Simulation summary

At the LAK on r2SCAN geometries level, an In atom (bonded to 6 O; 2.52 Å from the defect) at an O vacancy holding one H (charge +1; as H on metal; the missing O was bonded to 3 In; nearest metals In at 2.0 Å, In at 2.3 Å, In at 2.5 Å, Zn at 3.6 Å and In at 3.7 Å) in amorphous In-Ga-Zn oxide (In:Ga:Zn = 3:1:2) (remark: such values missed their lab check, which had only other elements; a learned potential made the glass) shows a ¹¹⁵In quadrupolar coupling constant C_Q of -245 MHz.
At the r2SCAN level, H-terminated fcc Cu(111) (ordered 1×1 adlayer, θ = 1 ML) ((1×1) slab) (remark: not checked against measurements; the layer's order was imposed; the layer has no moiré or disorder to scatter from) shows an interband reflection probability of electrons of 0.00.
According to rev-vdW-DF2, CH3NH2 bound to the Si-terminated (210) face of TiSi (unit cell with b < c < a) has a change in zero-point energy upon adsorption of 0.08 eV, a net adsorbate charge (Bader partitioning of the electron density) of 0.03 e, a ΔΦ_ads at an area of 0.97 nm² per adsorbate of -0.88 eV and a highest harmonic vibrational frequency of the adsorbate of 3416 cm⁻¹.
According to r2SCAN+rVV10, Be:ZrO2 in the antipolar Pbca phase, 6.25 cation% Be, with compensating V_O on 3.12% of O sites (0 GPa, Zr30Be2O62 quasirandom supercell, single configuration) (remark: not checked against measurements) has a min(a_pc, b_pc, c_pc) of 5.050 Å, a second-longest pseudocubic lattice parameter of 5.102 Å and a longest pseudocubic lattice parameter of 5.226 Å.
At the HSE06+D3(BJ)//r2SCAN+rVV10 level, Ag_2 cluster on the clean m-HfO2(-111) surface (lowest-energy structure found, unreacted with the surface) (remark: the same calculation in r2SCAN+rVV10 missed its lab check) shows a cluster binding energy per atom vs. separated adatoms on the surface (positive = bound) of 0.86 eV, a ΔE for detaching one adatom to infinite separation on the surface of 1.73 eV and an E_b/n relative to isolated gas-phase atoms (positive = bound) of 1.68 eV.
According to HSE06 on r2SCAN geometries, an O atom (bonded to 2 In and 2 Zn; 2.77 Å from the defect) at an O vacancy (charge 0; the missing O was bonded to 2 In and 1 Ga; nearest metals Ga at 1.4 Å, In at 1.8 Å, In at 2.3 Å, Zn at 2.7 Å and Zn at 3.4 Å) in amorphous In-Ga-Zn oxide (In:Ga:Zn = 4:2:3) (remark: such values missed their lab check; a learned potential made the glass) has a NQCC C_Q for ¹⁷O of 2.28 MHz.
According to rev-vdW-DF2, the band of the antisymmetric deformation of CH3 bonded to N (8 modes per cell) at the reacting site after the step O-H* + HfCp(NMe2)3 → O-Hf(C5H5)(NMe2)2* + HNMe2 on SiO2(101) (α-cristobalite, 4.9 single silanols/nm²) (supercell cross-section 1.6 nm²) (remark: not checked against measurements; the product may have lower forms) has an IR intensity per cell with the field normal to the surface of 17 km/mol.
At the r2SCAN+rVV10 level, an initially adsorbate-free β-Ga2O3(010) surface in a rearranged configuration, carrying adsorbed H at 2.9/nm² (1.37 nm^2 surface supercell) (remark: a rebuilt layer, which a real surface needn't reach) shows a vacuum-referenced VBM of the slab's upper half of -7.06 eV and a LUMO energy of the top half of the slab with respect to the vacuum level of -3.63 eV.
According to ωB97M-V/SMD//B3LYP-D4, OH⁻ attack on a Si(OH)2F-OSi(OH)3 cluster representing SiO2 with Si–O bond rupture in aqueous medium (no further explicit waters, etchant at 1 mol/L, associative path) (remark: this method missed its lab check; with so few waters the separated reactants lie too high, so the etchant seems too reactive) has a Δ‡G at 25 °C (greatest increase from the reactants or any preceding local minimum) of 38.5 kJ/mol and a log10 of the reaction rate per bond in 1/s from the Eyring equation at 25 °C with 1 M etchant of 6.0.
At the rev-vdW-DF2//r2SCAN+rVV10 level, the etch step *NH + HCl(g) → Cl (on 1 Ga) + *NH-H (HCl splitting its H-Cl bond) on GaN(10-10), with one OH on each top Ga and one H on each top N (0.99 nm² cell) (remark: not checked against measurements) shows a product energy relative to the separated reactants of 0.96 eV.
According to r2SCAN, an O atom (bonded to 1 In, 1 Ga and 1 Zn; to 2 In, 1 Ga and 1 Zn without the defect; 3.39 Å from the defect) at an O vacancy (charge +2; the missing O was bonded to 1 Ga and 2 Zn; nearest metals Zn at 2.4 Å, Ga at 2.5 Å, Zn at 2.7 Å, Zn at 3.0 Å and Zn at 3.4 Å) in amorphous In-Ga-Zn oxide (In:Ga:Zn = 5:1:3) (remark: such values missed their lab check; a learned potential made the glass; includes a lasting rearrangement of the glass) has a NQCC C_Q for ¹⁷O of 4.53 MHz and an EFG tensor asymmetry of 0.07.
At the RPBE-D3//r2SCAN+rVV10 level, Mo(C6H6)2/Si(100)-(2×1)-H (one H bonded to each dimer atom) (molecular adsorption, coverage 0.85 nm⁻²) (remark: not checked against measurements; the gap nearly closes, so it's sensitive to the cell and method) shows an E_ads (negative for stable adsorption) of -0.56 eV.
According to PBE0-D3(BJ)//ωB97X-D3(BJ), dissociative electron ionisation of an isolated BH2(SiH3) molecule into BH(SiH3)⁺, atomic hydrogen and 2 outgoing electrons (remark: not checked against measurements) has a minimum energy thermochemically required for the reaction at 0 K of 11.82 eV.
According to transition-state theory on rev-vdW-DF2//r2SCAN+rVV10, tetrakis(dimethylamido)hafnium adsorbed on a full inhibitor layer of isopropanol (bound by iPrOH → C3H7O* + ½ H2; 3.8 per nm²), less one molecule per cell, on clean (0001) surface of ruthenium (lateral cell area 1.57 nm², under 10 Pa of gas) (remark: not checked against measurements; it binds more strongly between the inhibitors; rates may be too high at low temperature; the inhibitors move aside, over an unknown barrier; with estimated vibrations) has a log₁₀ of the equilibrium fractional surface coverage of the undissociated molecule at 250 °C, reactions excluded of -15.7.
According to LAK on r2SCAN geometries, an O atom (bonded to 3 Ga and 1 Zn; 2.52 Å from the defect) at an O vacancy holding one H (charge +1; as H on metal; the missing O was bonded to 3 Ga and 1 Zn; nearest metals Ga at 1.8 Å, Ga at 2.2 Å, Ga at 2.3 Å, Zn at 2.3 Å and Ga at 2.9 Å) in amorphous indium gallium zinc oxide with an atomic ratio of In:Ga:Zn = 1:3:2 (remark: such values missed their lab check; a learned potential made the glass) has a NQCC C_Q for ¹⁷O of -2.70 MHz.
According to RPBE, Mg substituting for Co at the basal ⟨a⟩ edge dislocation in Co (space group P63/mmc) (b = 1/3⟨11-20⟩, line direction ⟨1-100⟩, slip plane (0001), one defect per 8.7 Å of dislocation line) (remark: the same calculation in r2SCAN missed its lab check in other metals) has a defect–dislocation binding energy, positive for attraction of 0.56 eV.
At the vdW-DF2 level, SiMe3(OH) adsorbed on bare W(110) (molecular adsorption, coverage 0.88 nm⁻²) (remark: the same calculation in r2SCAN+rVV10 missed its lab check) shows an E_ads (negative for stable adsorption) of -0.80 eV.
At the r2SCAN level, V:Hf0.5Zr0.5O2, tetragonal P42/nmc, 12.5% cation-site substitution with 3.12% cation-site vacancies as charge compensation (0 GPa, Zr14Hf13V4O64 quasirandom supercell, single configuration) (remark: the same calculation in r2SCAN+rVV10 missed its lab check; the tetragonal cell is distorted, and is tetragonal only on average) shows a mean static dielectric constant at fixed strain of 30.0, a lowest principal low-frequency permittivity at constant strain, electronic plus ionic of 21.4, a middle eigenvalue of the static dielectric tensor at fixed strain of 31.4 and a maximum principal value of the clamped static dielectric tensor (constant strain) of 37.0.
At the HSE06 level, Ag on Y's site in cubic Y2O3 (space group Ia-3) (on the 8a site with 6 O neighbours at a mean 2.28 Å) shows a d_min(Ag–O), q = +2 of 2.04 Å, a magnitude of the Ag displacement from its lattice site for defect charge +2 of 0.00 Å, a d_min(Ag–O), q = +1 of 2.08 Å, a magnitude of the Ag displacement from its lattice site for defect charge +1 of 0.00 Å, a d_min(Ag–O), q = 0 of 2.27 Å and a magnitude of the Ag displacement from its lattice site for defect charge 0 of 0.00 Å.
At the DD-PBE0 level, F on O's site in amorphous In-Ga oxide (In:Ga = 3:1) (remark: a learned potential made the glass; not checked against measurements; the sites that gave a value needn't be typical) shows an O vacancy filling energy standard deviation across sites (½F2 as the source, initial charge 0, final charge +1, Fermi energy at the CBM) of 0.36 eV.
At the rev-vdW-DF2 level, the band of the umbrella of SiH3 bonded to Si (one mode per cell) at the reacting site after the step SiH4(g) → SiH3* + H* (at the two atoms of one dimer (bare Si and bare Si)) on clean Si0.5Ge0.5(001)-2×1 (supercell cross-section 2.5 nm²) (remark: the product may have lower forms) shows a harmonic frequency of 830 cm⁻¹.
At the PBEsol level, LiNbO3 (space group R3c) (LiNbO3 prototype, uniaxial deformation normal to the (11-20) plane, zero transverse strain) (remark: not checked against measurements) shows an ideal strength under uniaxial strain (first maximum of the true stress) of 9.67 GPa and a critical engineering strain ε_c at peak tensile stress of 7.5 %.
At the r2SCAN+rVV10 level, wz-AlN:Zn,Si with 8.33% Zn and 8.33% Si as percentages of all cation sites ((0001) layer biaxially strained by +1%, one Al40Zn4Si4N48 quasirandom cell, no configurational averaging) (remark: not checked against measurements) shows a static k value perpendicular to the c-axis at fixed strain of 8.33 and a κ_33 (static, fixed strain) of 9.73.
At the r2SCAN level, an O atom (bonded to 3 Ga and 1 Zn; 3.82 Å from the defect) at interstitial H (charge +1; as a hydroxyl; nearest metals Ga at 2.4 Å, Zn at 2.8 Å, In at 2.8 Å, In at 3.4 Å and In at 3.5 Å) in amorphous indium gallium zinc oxide with an atomic ratio of In:Ga:Zn = 2:3:1 (remark: such values missed their lab check; a learned potential made the glass) shows a NQCC C_Q for ¹⁷O of -2.13 MHz and an EFG tensor asymmetry of 0.74.